Relaxed structures from a DFT study of In on Hf's site next to N on O's site in HfO2 (P21/c); on the O site with 3 Hf at a mean 2.08 Å

They can include metastable forms, forms that only their symmetry keeps from distorting, and reference structures, such as a clean host or a free molecule. Many lattices were held, and may come from another functional. Learned potentials proposed many of the starting structures, and made any amorphous part.

A supercell with the defect (47 Hf, 1 In, 1 N and 95 O atoms, charge -1, net moment 1 μB), relaxed in HSE06:
144
Lattice="-4.2489 10.3633 -5.2169 4.2489 10.3633 5.2169 11.0918 -5.1816 -5.2374" pbc="T T T"
In 7.748 5.315 -8.892
O 6.115 6.529 -7.918
O 6.601 3.787 -7.71
O 6.666 9.026 -7.734
O 8.477 0.875 -7.05
O 3.349 6.037 -7.026
O 8.481 11.235 -7.046
O 8.487 6.028 -6.89
Hf 5.091 4.973 -6.762
Hf 5.089 10.133 -6.764
Hf 7.301 2.369 -6.314
Hf 7.307 7.537 -6.316
Hf 2.195 7.552 -6.309
O 8.993 -1.69 -6.031
O 9.026 3.435 -6.023
O 3.911 3.457 -6.028
O -1.203 8.643 -6.02
O 3.913 8.632 -6.033
O 9.022 8.649 -6.029
O 10.735 -3.844 -5.466
O 10.845 11.613 -5.352
O 5.738 1.255 -5.342
O 10.853 1.254 -5.349
O 0.639 6.424 -5.343
O 5.73 6.433 -5.325
O 10.864 6.446 -5.331
O 0.619 11.62 -5.329
O 5.733 11.618 -5.348
O 6.22 3.927 -5.111
O 1.111 9.108 -5.112
O 6.212 9.112 -5.119
O 8.043 1.716 -4.415
O 2.931 6.913 -4.416
O 8.016 6.946 -4.378
N -2.188 12.09 -4.412
O 2.927 12.089 -4.421
O 8.039 12.083 -4.435
Hf 9.785 -2.412 -4.159
Hf 9.755 13.176 -4.155
Hf 4.655 2.808 -4.146
Hf 9.761 2.803 -4.15
Hf -0.451 7.982 -4.131
Hf 4.656 7.988 -4.145
Hf 9.757 7.99 -4.147
Hf -0.423 13.191 -4.135
Hf 4.649 13.166 -4.149
Hf 6.882 0.205 -3.698
Hf 11.983 0.21 -3.714
Hf 1.761 5.398 -3.699
Hf 6.872 5.401 -3.703
Hf 11.981 5.402 -3.711
Hf 1.758 10.572 -3.684
Hf 6.871 10.579 -3.71
Hf 11.982 10.582 -3.717
Hf 6.869 15.761 -3.705
O 8.596 -0.881 -3.423
O 3.483 4.32 -3.428
O 8.593 4.322 -3.432
O -1.546 9.435 -3.353
O 3.491 9.504 -3.424
O 8.593 9.507 -3.426
O 3.482 14.682 -3.428
O 8.574 14.673 -3.426
O 5.309 1.331 -2.727
O 10.42 1.327 -2.74
O 0.194 6.517 -2.722
O 5.307 6.522 -2.726
O 10.401 6.513 -2.737
O 0.221 11.709 -2.704
O 5.31 11.699 -2.739
O 10.412 11.675 -2.745
O 5.301 16.882 -2.735
O 5.785 -1.339 -2.503
O 5.787 3.843 -2.51
O 10.891 3.842 -2.515
O 0.659 3.866 -2.515
O 0.738 9.026 -2.483
O 5.791 9.028 -2.506
O 10.893 9.022 -2.513
O 0.682 14.226 -2.494
O 5.78 14.207 -2.507
O 2.499 0.865 -1.791
O 7.613 0.856 -1.81
O 7.601 6.033 -1.798
O 2.505 6.056 -1.817
O 12.702 6.053 -1.836
O 2.52 11.241 -1.807
O 7.611 11.231 -1.816
O 2.505 16.422 -1.815
Hf 4.219 -0.219 -1.525
Hf -0.905 4.964 -1.524
Hf 4.223 4.966 -1.534
Hf 9.331 4.967 -1.54
Hf -0.898 10.139 -1.509
Hf 4.225 10.148 -1.535
Hf 9.332 10.151 -1.543
Hf -0.897 15.326 -1.521
Hf 4.219 15.332 -1.538
Hf 1.31 2.376 -1.111
Hf 6.443 2.371 -1.095
Hf 11.55 2.373 -1.103
Hf 1.333 7.555 -1.086
Hf 6.44 7.556 -1.093
Hf 11.551 7.561 -1.096
Hf 1.328 12.736 -1.081
Hf 6.446 12.742 -1.094
Hf 1.318 17.934 -1.08
O 8.166 3.444 -0.827
O 3.064 3.474 -0.826
O 13.242 3.474 -0.822
O 3.057 8.64 -0.805
O 8.158 8.639 -0.819
O 3.046 13.83 -0.811
O 4.873 6.443 -0.114
O 9.976 6.439 -0.127
O 4.884 11.619 -0.134
O 0.245 3.931 0.108
O 5.387 3.941 0.094
O 10.459 3.928 0.099
O 0.238 9.104 0.119
O 5.36 9.11 0.105
O 10.458 9.11 0.101
O 0.243 14.289 0.113
O 5.358 14.285 0.102
O 0.195 19.446 0.07
O 2.074 6.897 0.803
O 7.18 6.915 0.798
O 12.277 6.909 0.79
O 2.079 12.08 0.797
O 7.183 12.086 0.8
O 2.069 17.258 0.791
Hf 3.785 7.994 1.083
Hf 8.901 7.991 1.072
Hf 3.788 13.175 1.071
Hf 6.013 5.41 1.522
Hf 6.009 10.576 1.514
O 2.61 4.297 1.804
O 2.606 9.496 1.8
O 7.731 9.498 1.802
O 2.602 14.667 1.805
O 4.439 6.522 2.495
O 4.454 11.696 2.453
O 4.924 9.035 2.707
Hf 3.346 10.163 3.695
